DFT results

## Zr3Ti2Si3 (P63/mcm)
r2SCAN results
lowest plasma frequency of any direction: 2.02 eV
highest plasma frequency of any direction: 2.38 eV
plasma frequency along a: 2.38 eV
plasma frequency along b: 2.38 eV
plasma frequency along c: 2.02 eV
root-mean-square Fermi velocity: 2.99 10⁵ m/s

## L10 CoPt (P4/mmm, #123), (100) slab
r2SCAN results
surface energy: 2.20 J/m²